Computed values

Crystal  Space group  Case  Theory  Remark  Result
Cd2MnHgTe4  Pmm2  Bi_Mn defect, 1-in-4 replacement  rMS-RPBEl  doubtful: the moment doesn't fit the electron count, so bands are partly filled on this k-mesh  net spin moment of the cell 4.804 μB; largest spin moment on one atom 4.348 μB
Cu3Sn  -  (111) film, about 9 Å thick, with Al for the outermost Sn  PBEsol  -  work function 4.87 eV